{"formula": "initially bare Si(100), with buckled dimers (p(2×2)), after adding 13.5 F per nm²", "case": "one impact of a neutral 25 eV He atom, incident along the normal, on a line that passes 0.72 Å from F 1.0 Å above the top and 1.81 Å from Si 0.2 Å below the top, slab at 0 K, depths below the host's highest atom, negative above it", "xc": "r2SCAN molecular dynamics", "remark": "one trajectory, not a mean", "instantaneous separation r between the projectile and its nearest neighbour at 12.9 fs [Å]": 1.35, "instantaneous separation r between the projectile and its nearest neighbour at 15.1 fs [Å]": 1.33, "instantaneous separation r between the projectile and its nearest neighbour at 24 fs [Å]": 0.96, "instantaneous separation r between the projectile and its nearest neighbour at 25.1 fs [Å]": 1.01, "instantaneous separation r between the projectile and its nearest neighbour at 43.9 fs [Å]": 1.40, "instantaneous separation r between the projectile and its nearest neighbour at 58.9 fs [Å]": 1.63}